Q: What does r²SCAN on HSE06 geometries give for a tantalum–nitrogen defect pair (Ta(Hf)–N(O)) in monoclinic hafnia (charge +1, spin 1/2, on the O site with 3 Hf at a mean 2.08 Å, about C1 symmetry, nucleus: O with 1 Ta at 1.94 Å and 2 Hf at 2.14 to 2.22 Å, 2.66 Å from the atom with the most spin) (remark: this charge is never the stable one)?
A: The ¹⁷O quadrupole coupling constant is -1.39 MHz and the net spin within the atom's Voronoi cell is 0.064 electrons.

Task: estimate the HSE06 ΔSCF on r²SCAN geometries result for an In atom (with a share of the trapped electrons; neighbours O at 2.13, 2.16, 2.23, 2.31 and 2.45 Å; nearest metal Ga at 2.72 Å; 1.86 Å from the defect) at an O vacancy (charge 0; the missing O was bonded to 2 In and 1 Ga; nearest metals Ga at 1.7 Å, In at 1.9 Å, In at 2.4 Å, In at 3.0 Å and Ga at 3.1 Å) in indium gallium oxide (amorphous, 2 In per 1 Ga) (remark: not checked against measurements; a learned potential made the glass).
Answer: In 3d XPS binding energy shift vs. the mean over In atoms in the defect-free film -0.33 eV